SevenNet-l3i5 (machine-learned potential) gives ordered Ge₀.₇₅Sn₀.₂₅ in R3m (uniaxial strain ∥ [112̄0]: +1.5%) a volume of 26.5 Å³/atom.